Si(100)(2×1)-Cl, one Cl atop each dimer atom, etch step (*O)2(*SiCl)SiCl + Cl(g) → (*O)2SiCl2 + *SiCl• (Cl• breaking the Si-Si dimer bond; O inserted in two of its back bonds), 1.18 nm² cell by rev-vdW-DF2//r2SCAN+rVV10 (remark: r2SCAN+rVV10 missed its lab check on barriers; a lower path may exist; semilocal DFT tends to lower or remove radicals' barriers; without the halogen atom's spin-orbit coupling) -> transition state energy with respect to the separated reactants -0.15 eV
organosilicate glass (SiCOH) with one methyl group to each Si (modelled as Si22C22O33H66), reaction Si-O + CH3OH → Si-OCH3 + H-O of one molecule with one Si-O bond, at one 1.63 Å bond picked as typical, with the attacked Si bonded to 3 O and 1 C, and the leaving O to 2 Si at an angle of 148° to the bond by r2SCAN+rVV10 (remark: barely checked against measurements; the glass is a bond-switching model; probably about 0.2 eV too low, to judge by coupled cluster on molecules) -> relative TS energy ΔE_TS (w.r.t. the gas-phase reactant and guest-free glass) 1.45 eV, activation energy relative to the molecule's lowest-energy state next to the bond 1.83 eV
α-cristobalite SiO2(101) at a hydroxyl coverage of 4.9 nm⁻² (one OH per silanol Si), reaction In-O-H* + AlMe3 → In-O-AlMe2* + CH4 (next cycle's ligand exchange; following O-H* + InMe3 → O-InMe2* + CH4 and then O-InMe2* + H2O → O-InMe(OH)* + CH4 and then O-InMe(OH)* + H2O → O-In(OH)2* + CH4; the grafted In is bonded to one O and one OH of the surface), 1.63 nm² cell by RPBE//r2SCAN+rVV10 (remark: r2SCAN+rVV10 missed its lab check on barriers; the barrier counts from a state in which a bond has already changed; the starting surface has a lower form) -> TS energy relative to isolated reactants -0.28 eV, reverse-direction barrier height, max rise from a minimum to a saddle 1.26 eV
porous organosilicate glass (SiCOH) with two methyl groups to three Si (modelled as Si27C18O45H54), reaction Si-O + CH3OH → Si-OCH3 + H-O of one molecule with one Si-O bond, at one 1.64 Å bond picked for a low transition state, with the attacked Si bonded to 3 O and 1 C, and the leaving O to 2 Si at an angle of 128° to the bond by rev-vdW-DF2 on r2SCAN+rVV10 geometries (remark: barely checked against measurements; the glass is a bond-switching model; probably about 0.2 eV too low, to judge by coupled cluster on molecules) -> relative TS energy ΔE_TS (w.r.t. the gas-phase reactant and guest-free glass) 0.83 eV, activation energy relative to the molecule's lowest-energy state next to the bond 1.21 eV
HfAl2O5 (amorphous), reaction Hf-O + H2 → Hf-H + H-O of one molecule with one Hf-O bond, at one 1.93 Å bond picked for a low transition state, with the attacked Hf bonded to 7 O, and the leaving O to 2 Hf at an angle of 150° to the bond by PBE0-D3(BJ) on r2SCAN+rVV10 geometries (remark: barely checked against measurements; a learned potential made the glass; probably about 0.2 eV too low, to judge by coupled cluster on molecules; the search is unsure in glasses with a metal; the attacked bond doesn't fully break) -> relative TS energy ΔE_TS (w.r.t. the gas-phase reactant and guest-free glass) 1.28 eV, activation energy relative to the molecule's lowest-energy state next to the bond 0.78 eV
amorphous SiBCN with 8 at.% H (Si28B24N54C8H10 model), reaction B-N + HBr → B-Br + H-N of one molecule with one B-N bond, at one 1.47 Å bond picked for a low product, with the attacked B bonded to 3 N, and the leaving N to 3 B at angles of 96° and 118° to the bond by PBE0-D3(BJ) on r2SCAN+rVV10 geometries (remark: barely checked against measurements; the glass is a bond-switching model; this glass's gap and easiest reactions may be those of defects; probably about 0.2 eV too low, to judge by coupled cluster on molecules; the attacked bond doesn't fully break) -> relative TS energy ΔE_TS (w.r.t. the gas-phase reactant and guest-free glass) 1.16 eV, activation energy relative to the molecule's lowest-energy state next to the bond 1.60 eV
a-SiC:H with 42 at.% H (modeled as Si40C44H60), reaction Si-H + HBr → Si-Br + H2 of one molecule with one Si-H bond, at one 1.49 Å bond picked for a low product, with the attacked Si bonded to 1 H and 3 C, and the leaving H to 1 Si by PBE0-D3(BJ) on r2SCAN+rVV10 geometries (remark: barely checked against measurements; the glass is a bond-switching model; probably about 0.2 eV too low, to judge by coupled cluster on molecules) -> relative TS energy ΔE_TS (w.r.t. the gas-phase reactant and guest-free glass) 0.59 eV, activation energy relative to the molecule's lowest-energy state next to the bond 0.47 eV
amorphous Zr2Al2O7, reaction Al-O + H2 → Al-H + H-O of one molecule with one Al-O bond, at one 1.81 Å bond picked for a low product, with the attacked Al bonded to 5 O, and the leaving O to 2 Al and 1 Zr at angles of 104° and 136° to the bond by r2SCAN on r2SCAN+rVV10 geometries (remark: barely checked against measurements; a learned potential made the glass; probably about 0.2 eV too low, to judge by coupled cluster on molecules; the search is unsure in glasses with a metal; the attacked bond doesn't fully break) -> relative TS energy ΔE_TS (w.r.t. the gas-phase reactant and guest-free glass) 1.87 eV, activation energy relative to the molecule's lowest-energy state next to the bond 0.81 eV
amorphous Nb2O5, reaction Nb-O + CH3OH → Nb-OCH3 + H-O of one molecule with one Nb-O bond, mean over 3 typical bonds by r2SCAN+rVV10 (remark: barely checked against measurements; a learned potential made the glass; probably about 0.2 eV too low, to judge by coupled cluster on molecules; the search is unsure in glasses with a metal; at some sites the attacked bond doesn't fully break; the search may have missed a lower form; at some sites it includes a lasting rearrangement of the glass) -> relative TS energy ΔE_TS (w.r.t. the gas-phase reactant and guest-free glass) 0.99 eV
amorphous La2Si2O7, reaction Si-O + CH3OH → Si-OCH3 + H-O of one molecule with one Si-O bond, at one 1.66 Å bond picked as typical, with the attacked Si bonded to 4 O, and the leaving O to 2 Si at an angle of 118° to the bond by r2SCAN on r2SCAN+rVV10 geometries (remark: barely checked against measurements; a learned potential made the glass; other bonds change too; probably about 0.2 eV too low, to judge by coupled cluster on molecules; the search is unsure in glasses with a metal) -> relative TS energy ΔE_TS (w.r.t. the gas-phase reactant and guest-free glass) 2.99 eV
GeSe (amorphous), reaction Ge-Ge + HCl → Ge-Cl + H-Ge of one molecule with one Ge-Ge bond, at one 2.52 Å bond picked as typical, with the attacked Ge bonded to 4 Ge, and the leaving Ge to 2 Se and 2 Ge at angles of 85°, 114° and 120° to the bond by PBE0-D3(BJ) on r2SCAN+rVV10 geometries (remark: barely checked against measurements; a learned potential made the glass; other bonds change too; probably about 0.2 eV too low, to judge by coupled cluster on molecules) -> relative TS energy ΔE_TS (w.r.t. the gas-phase reactant and guest-free glass) 1.95 eV, activation energy relative to the molecule's lowest-energy state next to the bond 1.47 eV
Si32C16O48H32 supercell representing OSG (SiCOH) with one CH2 bridge per three oxygen bridges, reaction Si-C + CH3OH → Si-OCH3 + H-C of one molecule with one Si-C bond, at one 1.85 Å bond picked as typical, with the attacked Si bonded to 2 O and 2 C, and the leaving C to 2 H and 2 Si at angles of 109°, 109° and 110° to the bond by PBE0-D3(BJ) on r2SCAN+rVV10 geometries (remark: barely checked against measurements; the glass is a bond-switching model; probably about 0.2 eV too low, to judge by coupled cluster on molecules) -> relative TS energy ΔE_TS (w.r.t. the gas-phase reactant and guest-free glass) 1.96 eV, activation energy relative to the molecule's lowest-energy state next to the bond 2.07 eV
TiSi2O6 (amorphous), reaction Si-O + H2O → Si-OH + H-O of one molecule with one Si-O bond, at one 1.61 Å bond picked as typical, with the attacked Si bonded to 4 O, and the leaving O to 2 Si at an angle of 155° to the bond by r2SCAN on r2SCAN+rVV10 geometries (remark: barely checked against measurements; a learned potential made the glass; other bonds change too; probably about 0.2 eV too low, to judge by coupled cluster on molecules; the search is unsure in glasses with a metal) -> relative TS energy ΔE_TS (w.r.t. the gas-phase reactant and guest-free glass) 1.36 eV
As2Se3 (amorphous), reaction Se-Se + H2O → Se-OH + H-Se of one molecule with one Se-Se bond, mean over 3 typical bonds by r2SCAN on r2SCAN+rVV10 geometries (remark: barely checked against measurements; a learned potential made the glass; probably about 0.2 eV too low, to judge by coupled cluster on molecules; many such bonds gave no path) -> relative TS energy ΔE_TS (w.r.t. the gas-phase reactant and guest-free glass) 1.87 eV, activation energy relative to the molecule's lowest-energy state next to the bond 2.09 eV
amorphous Si2N2O, reaction Si-N + CH3OH → Si-OCH3 + H-N of one molecule with one Si-N bond, at one 1.73 Å bond picked for a low transition state, with the attacked Si bonded to 1 O and 3 N, and the leaving N to 3 Si at angles of 93° and 156° to the bond by PBE0-D3(BJ) on r2SCAN+rVV10 geometries (remark: barely checked against measurements; a learned potential made the glass; probably about 0.2 eV too low, to judge by coupled cluster on molecules; the attacked bond doesn't fully break; a higher saddle may lie on the way) -> relative TS energy ΔE_TS (w.r.t. the gas-phase reactant and guest-free glass) 0.82 eV
InGaZnO4 (amorphous), reaction Ga-O + NH3 → Ga-NH2 + H-O of one molecule with one Ga-O bond, at one 2 Å bond picked for a low transition state, with the attacked Ga bonded to 5 O, and the leaving O to 2 Ga and 2 In at angles of 93°, 100° and 121° to the bond by PBE0-D3(BJ) on r2SCAN+rVV10 geometries (remark: barely checked against measurements; a learned potential made the glass; other bonds change too; probably about 0.2 eV too low, to judge by coupled cluster on molecules; the search is unsure in glasses with a metal; the attacked bond doesn't fully break) -> relative TS energy ΔE_TS (w.r.t. the gas-phase reactant and guest-free glass) 0.30 eV
BPSG (Si28B6P4O75 model, Si:B:P = 14:3:2), reaction B-O + H2S → B-SH + H-O of one molecule with one B-O bond, at one 1.35 Å bond picked as typical, with the attacked B bonded to 3 O, and the leaving O to 1 B and 1 Si at an angle of 142° to the bond by r2SCAN+rVV10 (remark: barely checked against measurements; the glass is a bond-switching model; probably about 0.2 eV too low, to judge by coupled cluster on molecules) -> relative TS energy ΔE_TS (w.r.t. the gas-phase reactant and guest-free glass) 1.83 eV, activation energy relative to the molecule's lowest-energy state next to the bond 1.99 eV
silicon-rich hydrogenated amorphous silicon nitride (SiN:H) with 13% H (modelled as Si52N56H16), reaction Si-N + HCl → Si-Cl + H-N of one molecule with one Si-N bond, at one 1.76 Å bond picked for a low product, with the attacked Si bonded to 1 H, 2 N and 1 Si, and the leaving N to 3 Si at angles of 119° and 125° to the bond by r2SCAN on r2SCAN+rVV10 geometries (remark: barely checked against measurements; the glass is a bond-switching model; probably about 0.2 eV too low, to judge by coupled cluster on molecules; the highest of 2 saddles; leaves out any barrier to the bond's final parting; a higher saddle may lie on the way) -> relative TS energy ΔE_TS (w.r.t. the gas-phase reactant and guest-free glass) 0.88 eV, activation energy relative to the molecule's lowest-energy state next to the bond 0.95 eV
amorphous Hf2Si2O5N2, reaction Si-O + HCl → Si-Cl + H-O of one molecule with one Si-O bond, at one 1.67 Å bond picked as typical, with the attacked Si bonded to 2 O and 2 N, and the leaving O to 2 Si at an angle of 129° to the bond by rev-vdW-DF2 on r2SCAN+rVV10 geometries (remark: barely checked against measurements; a learned potential made the glass; other bonds change too; probably about 0.2 eV too low, to judge by coupled cluster on molecules; the search is unsure in glasses with a metal; the highest of 2 saddles) -> relative TS energy ΔE_TS (w.r.t. the gas-phase reactant and guest-free glass) 1.69 eV, activation energy relative to the molecule's lowest-energy state next to the bond 0.14 eV
SnO2 (amorphous), reaction Sn-O + H2O → Sn-OH + H-O of one molecule with one Sn-O bond, at one 2.22 Å bond picked as typical, with the attacked Sn bonded to 7 O, and the leaving O to 3 Sn at angles of 113° and 139° to the bond by r2SCAN+rVV10 (remark: barely checked against measurements; a learned potential made the glass; probably about 0.2 eV too low, to judge by coupled cluster on molecules; the search is unsure in glasses with a metal; the attacked bond doesn't fully break) -> relative TS energy ΔE_TS (w.r.t. the gas-phase reactant and guest-free glass) 1.94 eV
Al3O3N (amorphous), reaction Al-O + H2 → Al-H + H-O of one molecule with one Al-O bond, at one 1.76 Å bond picked as typical, with the attacked Al bonded to 2 O and 2 N, and the leaving O to 3 Al at angles of 93° and 137° to the bond by r2SCAN+rVV10 (remark: barely checked against measurements; a learned potential made the glass; other bonds change too; probably about 0.2 eV too low, to judge by coupled cluster on molecules; the search is unsure in glasses with a metal; the attacked bond doesn't fully break) -> relative TS energy ΔE_TS (w.r.t. the gas-phase reactant and guest-free glass) 2.31 eV, activation energy relative to the molecule's lowest-energy state next to the bond 1.72 eV
GeSe2 (amorphous), reaction Ge-Se + NH3 → Ge-NH2 + H-Se of one molecule with one Ge-Se bond, at one 2.4 Å bond picked as typical, with the attacked Ge bonded to 4 Se, and the leaving Se to 2 Ge at an angle of 101° to the bond by r2SCAN on r2SCAN+rVV10 geometries (remark: barely checked against measurements; a learned potential made the glass; probably about 0.2 eV too low, to judge by coupled cluster on molecules; the highest of 2 saddles; a higher saddle may lie on the way) -> relative TS energy ΔE_TS (w.r.t. the gas-phase reactant and guest-free glass) 1.66 eV, activation energy relative to the molecule's lowest-energy state next to the bond 1.06 eV
WO3 (amorphous), reaction W-O + NH3 → W-NH2 + H-O of one molecule with one W-O bond, mean over 3 typical bonds by rev-vdW-DF2 on r2SCAN+rVV10 geometries (remark: barely checked against measurements; a learned potential made the glass; its cells are open ones, with large voids; probably about 0.2 eV too low, to judge by coupled cluster on molecules; the search is unsure in glasses with a metal; at some sites the attacked bond doesn't fully break) -> relative TS energy ΔE_TS (w.r.t. the gas-phase reactant and guest-free glass) 0.73 eV
amorphous HfSiO4, reaction Hf-O + CH3OH → Hf-OCH3 + H-O of one molecule with one Hf-O bond, at one 2.11 Å bond picked as typical, with the attacked Hf bonded to 6 O, and the leaving O to 1 Si and 2 Hf at angles of 92° and 135° to the bond by PBE0-D3(BJ) on r2SCAN+rVV10 geometries (remark: barely checked against measurements; a learned potential made the glass; other bonds change too; probably about 0.2 eV too low, to judge by coupled cluster on molecules; the search is unsure in glasses with a metal; the attacked bond doesn't fully break) -> relative TS energy ΔE_TS (w.r.t. the gas-phase reactant and guest-free glass) 1.56 eV, activation energy relative to the molecule's lowest-energy state next to the bond 1.19 eV
amorphous Si36F8O68 representing fluorosilicate glass (SiOF) with 7 at.% F, reaction Si-O + HBr → Si-Br + H-O of one molecule with one Si-O bond, at one 1.63 Å bond picked for a low product, with the attacked Si bonded to 4 O, and the leaving O to 2 Si at an angle of 128° to the bond by rev-vdW-DF2 on r2SCAN+rVV10 geometries (remark: barely checked against measurements; the glass is a bond-switching model; probably about 0.2 eV too low, to judge by coupled cluster on molecules; the highest of 2 saddles) -> relative TS energy ΔE_TS (w.r.t. the gas-phase reactant and guest-free glass) 2.45 eV, activation energy relative to the molecule's lowest-energy state next to the bond 2.21 eV